Calculations on gaseous Ti(C5Me5)⁻ (triplet, anion of: (pentamethylcyclopentadienyl)titanium) with ωB97X-D3(BJ) (remark: a ground state's spin is unsure) yield a min. Ti-C distance (centre to ligand) of 2.386 angstrom and a max. central atom-ligand distance d(Ti-C) of 2.449 angstrom.

With rev-vdW-DF2, we obtain for Al atom adsorbed on Rh(111) at an AlCl precoverage of 9.9 nm⁻² (1.01 nm² cell) (remark: the layer rearranges into a higher form than its reference, and a lower one may exist) a Bader net charge Q_ads of 1.94 e, a change in work function due to adsorption of -0.18 eV and a largest harmonic frequency of the adsorbed species of 370 1/cm.

Calculations on the H_{i}–Fe_{Ga} pair in GaN (gallium nitride) (charge +1, spin 5/2, about C3v symmetry, nucleus: Ga with 4 N at 1.90 to 2.01 Å and 1 Fe at 2.65 Å, 2.65 Å from the atom with the most spin, mean of 3 alike) with r2SCAN on HSE06 geometries yield a ∫(ρ↑ − ρ↓) dV over the atom's Voronoi cell of 0.003 electrons.

With r2SCAN+rVV10//rev-vdW-DF2, we obtain for the elementary step MoO2(NH2)Br* → MoO2(HBr)(NH)* on β-Mo2N(001) with Mo/N termination (remark: the same calculation in rev-vdW-DF2 missed its lab check; the program warned about an electronic state; only an estimate, as no saddle converged; the top lies below the separated reactants or products) an ETS − EIS, with the adsorbed reactant as initial state of 2.88 eV.

With r2SCAN+rVV10//rev-vdW-DF2, we obtain for the reaction Ru(EtCp)(dmpd)* + O* → Ru(cyclo[C(CH2CH3)CCHCHCH])(dmpd)* + OH* on Ru(10-15) (dmpd: 2,4-dimethylpentadienyl) (remark: the same calculation in rev-vdW-DF2 missed its lab check; the barrier may be far too high, as the path may not begin at the reactant's lowest pose) an Ea relative to separately adsorbed reactants of 1.58 eV.

Calculations on the surface reaction CHOH_ads → COH_ads + H_ads on CoSi2(110), Co/Si termination with RPBE//rev-vdW-DF2 yield an ETS − EIS, with the adsorbed reactant as initial state of 1.07 eV.

Calculations on the second transition state in the aqueous cleavage of the Si-O bond of Si(NHSiH3)(OSiH3)(OH)-OSiH3 (a cluster model of silicon oxynitride) by water (3 further explicit waters, in pure water, associative path; at this point: H transfer) with B3LYP-D4/C-PCM yield an interatomic distance r(Si-O) for the bond to the departing group of 1.775 angstrom and a magnitude of the unstable-mode frequency of 510 1/cm.

With RPBE//r2SCAN+rVV10, we obtain for the ligand transfer O* + Hacac → O-H* + acac*, which hands acac to a top Mo atom (originally bonded to 6 O) on bare (010) surface of α-MoO3 (1.29 nm² cell) (remark: not checked against measurements; the slab may be too thin) an Ea from the adsorbed state of 1.86 eV, a transition state energy with respect to the separated reactants of 2.11 eV, a reverse barrier of 0.33 eV and an overall activation energy, taken as the largest climb from any state to a later one of 2.11 eV.

Calculations on SiH2F2* → SiHF2* + H* on the Si-terminated TaSi2(10-12) surface with harmonic transition-state theory on rev-vdW-DF2 (remark: this method missed its lab check on barriers) yield a log₁₀ of the forward rate constant kf (s⁻¹) at 200 °C of 12.7, a log₁₀ of the forward rate constant kf (s⁻¹) at 300 °C of 12.8, a log₁₀ of the forward rate constant kf (s⁻¹) at 400 °C of 12.9, a log₁₀(k_−1/s⁻¹), reverse step, per site with θ = 1 for each reacting adsorbate, T = 300 °C of 10.5 and a log10 of the reactive sticking coefficient at 300 °C of 0.0.

Calculations on interstitial H in amorphous In-Ga oxide (In:Ga = 1:2) (180-atom sample no. 8, Fermi level at the conduction band minimum, against ½H2) with HSE06 (relaxed in HSE06) (remark: a learned potential made the glass; not checked against measurements) yield a ΔEf of the most stable configuration among the sites, q = +1 of -1.02 eV and a minimum E_form over sites (q = -1, non-hydride structures omitted at q = -1) of 0.73 eV.

Calculations on gaseous SiF2(NEt2) (name: (diethylamido)difluorosilicon) with binary-encounter-Bethe (BEB) theory on Hartree-Fock orbitals with an ωB97M-V threshold (remark: not checked against measurements) yield a total electron-impact ionization cross section at the peak of 16.3 Å² and a position of the maximum in the electron ionisation cross-section of 84 eV.

Calculations on Rh6Sn4B [P63/mmc] (r2SCAN structure) with r2SCAN + Boltzmann transport with a constant mean free path (remark: this method missed its lab check; so anisotropic that a polycrystal's value can lie far from the mean) yield a 295 K Hall concentration (unsigned, from the mean Hall coefficient) of 0.996 ×10²² cm⁻³ and a Hall mobility per nm of mean free path at 295 K of 1.79 cm²/Vs.

Calculations on the reaction Al(N(CH3)2)3* + TiF4* → Al(N(CH3)2)3F* + TiF3* on Al-terminated γ-TiAl(110) with harmonic transition-state theory on optB88-vdW//rev-vdW-DF2 (remark: the same calculation in rev-vdW-DF2 missed its lab check on barriers) yield a log10(kf/s⁻¹) at 200 °C, per site at unit coverages of 1.0, a log10(kf/s⁻¹) at 300 °C, per site at unit coverages of 3.2, a log10(kf/s⁻¹) at 400 °C, per site at unit coverages of 4.8 and a log₁₀(k_−1/s⁻¹), reverse step, per site with θ = 1 for each reacting adsorbate, T = 300 °C of 9.0.

Calculations on H3O⁺-assisted hydrolysis of Ga(OH)2(H2O)–AsH2 (a cluster mimicking GaAs) at the Ga–As bond in water (3 further explicit waters, etchant at 1 mol/L, hydrolysis) with PBE0-D3(BJ)/SMD//B3LYP-D4 (remark: this method missed its lab check; the change with temperature is unreliable; the metal has fewer neighbors than in many solids, so may react far more easily than its film; the metal may hold too few waters; ωB97M-V's barriers on metals are below measured ones) yield a per-bond log10 TST rate (rate in s⁻¹) for 1 M etchant at T = 80 °C of 3.6 and a per-bond log10 TST rate (rate in s⁻¹) for 1 M etchant at T = 160 °C of 3.9.

With DFT-HSE06, we obtain for H_{i} diffusion in beta-Si3N4 (path: the lowest for long-range travel along one line, charge +1) (remark: not checked against measurements) an Em of 1.25 eV, a migration volume (positive if pressure raises the barrier) of -1.0 Å3, a dE_m/dε for in-plane biaxial strain, (001) plane (ε > 0 in tension) of 11 meV/%, a minimum strain derivative of the migration barrier over orientations, uniaxial stress along [100] (tensile strain positive) of -32 meV/% and a highest change in migration barrier per unit tensile strain over all orientations, uniaxial stress along [100] of 36 meV/%.

Calculations on an O atom (bonded to 1 Ga and 3 Zn; 3.53 Å from the defect) at an O vacancy (charge +2; the missing O was bonded to 1 In, 2 Ga and 1 Zn; nearest metals Ga at 2.4 Å, Zn at 2.5 Å, In at 2.5 Å, Ga at 2.8 Å and Ga at 3.6 Å) in amorphous indium gallium zinc oxide with an atomic ratio of In:Ga:Zn = 1:2:1 with HSE06 on r2SCAN geometries (remark: such values missed their lab check; a learned potential made the glass) yield a NQCC C_Q for ¹⁷O of -3.10 MHz.

With PBE0-D3(BJ)//ωB97X-D3(BJ), we obtain for the gas-phase dissociative electron attachment e⁻ + ZrCp(OH)2 → Zr(OH)2⁻ + Cp (remark: not checked against measurements) a thermochemical threshold at 0 K of 4.07 eV.

Calculations on polar orthorhombic (Pca21) Hf0.5Zr0.5O2 with Ge on 6.25% of the cation sites ((001) film at 0% biaxial strain, one quasi-random Hf15Zr15Ge2O64 cell, uniform polarization reversal through the tetragonal structure) with r2SCAN+rVV10 (remark: the tetragonal structure is distorted) yield a volume per cation site (TS) of 33.52 Å3 and a computed VBM–CBM gap (at the transition state) of 4.60 eV.

With rev-vdW-DF2, we obtain for TiBr4 adsorbed on Si-terminated TiSi(210) (axes b < c < a) (remark: this method missed its lab check) a binding energy to the surface (negative if bound) of -2.52 eV and a reaction energy of formation from solid titanium, gaseous HBr and gaseous H2 of -7.41 eV.

With PBE0-D3(BJ)//ωB97X-D3(BJ), we obtain for the gas-phase bond fission of HONO yielding N(OH) + O (parent molecule: nitrous acid) (remark: not checked against measurements) a BDE(0 K) of 5.34 eV.

With transition-state theory on rev-vdW-DF2//r2SCAN+rVV10 (no better than guessing on published processes), we obtain for the initial uptake of tetrakis(dimethylamido)molybdenum with no inhibitor on Pt(111) (clean) vs. a-SiO2 (4.1 OH nm⁻²) (precursor at 10 Pa) (remark: this method missed its lab check on sticking probabilities; first steps on ideal surfaces, not a film's selectivity; one patch of a glass that a learned potential made; the slab has a lower form; this approach missed its lab check on selectivity; uptake on Pt(111) may be too high; uptake on SiO2 may be too high) a log10[uptake rate on Pt(111) / uptake rate on SiO2] at 150 °C of 0.0, a log10[uptake rate on Pt(111) / uptake rate on SiO2] at 250 °C of 0.0 and a log10[uptake rate on Pt(111) / uptake rate on SiO2] at 350 °C of 0.0.

With HSE06 on r2SCAN geometries, we obtain for the three-layer (111) twin lamella in ZnSe (zinc selenide) [No. 216] (both faces together) (remark: not checked against measurements) a planar fault energy of 12.7 mJ/m².

Calculations on the gas-phase insertion NbI5 + SiH2 → Nb(SiH2I)I4 with PBE0-D3(BJ)//ωB97X-D3(BJ) (remark: the same calculation in ωB97M-V missed its lab check on transition metals' reaction enthalpies; the bond is only partly broken in the product) yield an enthalpy change of the reaction at 298 K of -260.4 kJ/mol.

With DFT-r2SCAN, we obtain for polar orthorhombic (Pca21) Hf0.5Zr0.5O2 with Ce on 6.25% of the cation sites ((001) film at +2% biaxial strain, one quasi-random Hf15Zr15Ce2O64 cell, single domain, axis 1 the long one and 3 along the polarization as counted from fluorite) (remark: not checked against measurements) an elastic constant C44 of 82 GPa, an elastic constant C55 of 57 GPa and an elastic constant C66 of 94 GPa.

With rev-vdW-DF2, we obtain for an ordered monolayer of the silanetriol C11H24O3Si (O-H* + R-Si(OH)3 → O-Si(OH)2R* + H2O, R = undec-10-enyl) on hydroxylated α-quartz SiO2(0001) (9.7 geminal silanols/nm²) (3.25 molecules per nm², 2 per cell) (remark: this kind of calculation missed its lab check; such changes were mostly too negative; the silanes aren't cross-linked; includes a rearrangement of the surface) a work function shift relative to the uncoated surface, from the vacuum potential step in the absence of band bending of -0.56 eV.

Calculations on the gas-phase reaction RhCp(CO)2 + H2 → RhH(CO)2 + CpH with CCSD(T)//PBE0-D3(BJ) (remark: not checked against measurements; the saddle lies below the separated products; oxidative addition wasn't searched) yield an enthalpy of activation, ΔH‡, at T = 298 K for a single step, with separated reactants as the zero of enthalpy of 160.7 kJ/mol.

With ωB97X-D3(BJ), we obtain for the gas-phase oxidative-addition TS for RhCl(CO) + CH3OH → RhH(CH3O)Cl(CO) (singlet path) an abs(ν_imag) of 1132 1/cm, a Rh···C separation in the additional bonding contact between the reactants of 2.46 angstrom, a Mayer bond index of the additional Rh–C bond joining the two reactants of 0.15, a Rh···H separation in the additional bonding contact between the reactants of 2.07 angstrom, a Mayer bond index of the additional Rh–H bond joining the two reactants of 0.13 and a Σq_Hirshfeld (atoms of reactant 1) of 0.03 e.

Calculations on the Σ5 (310)[001] symmetric tilt CSL boundary of an L1_2 Al3Sc bicrystal with nitrogen in interstitial boundary sites (0.95 solute atoms per nm²) with LAK + Landauer transport (remark: the same calculation in r2SCAN missed its lab check on pure metals' clean boundaries; may not be converged) yield a change in specific resistance relative to the clean grain boundary of 0.1 fΩ m², a resistance–area product (RA) of 1.91 fΩ m², a mean electron reflection probability of 52.5 % and an areal Landauer conductance of 0.2744 ×10¹⁵ S/m².

Calculations on the aqueous reaction HF + H15FSi10 (SMILES F[SiH]1[SiH]2[SiH2][SiH]3[SiH2][SiH]([SiH2]2)[SiH2][SiH]1[SiH2]3) → H16F2Si10 (SMILES F[SiH](F)[SiH]1[SiH2][SiH]2[SiH2][SiH2][SiH2][SiH]([SiH2]2)[SiH2]1) (undissociated molecules at 1 mol/L in pure water, no explicit solvent) with LC-ωPBE-D3(BJ)/SMD//B3LYP-D4 (remark: checked against only a few measurements; the continuum hydrates HF too weakly) yield a free-energy change ΔG from reactants to products at 25 °C of -74.9 kJ/mol.

Calculations on gaseous TeHI (name: hydridoiodotellurium) with ωB97M-V without VV10//ωB97X-D3(BJ) yield a μ_tot of 1.06 D.

Calculations on the reaction Hf(CH3)4* → Hf vacancy + Hf(CH3)4(g) at a top Hf atom (originally bonded to 6 F) on amorphous-state HfOF2 (1.39 nm² cell) with r2SCAN+rVV10 (remark: not checked against measurements; one site of one small amorphous model) yield a desorption energy (E_des) of the etch product of 2.56 eV.

With r2SCAN-D4//ωB97X-D3(BJ), we obtain for the gas-phase ion-pair formation e⁻ + CF3CO → CF3C⁺ (rearranged) + O⁻ + e⁻ (parent molecule: trifluoroacetyl radical) (remark: not checked against measurements) a thermochemical threshold at 0 K of 15.02 eV.